Calculated properties

rev-vdW-DF2//r2SCAN+rVV10 gives the reaction Ru(dmbd)(CO)2* + H2 → RuH(CO)2(dmbd·H)* on OH-terminated amorphous HfO2 (6.7 groups/nm²) bearing Ru(dmbd)(CO)2* formed from Ru(dmbd)(CO)3 by CO elimination (lateral cell area: 1.19 nm²) (remark: not checked against measurements; one patch of a glass that a learned potential made; the precursor's own reaction is doubtful) a ΔE‡ (from the adsorbed state) of 1.58 eV, an E_TS relative to the separated reactants of 1.48 eV and an E(adsorbed products) − E(separated reactants) of -0.46 eV.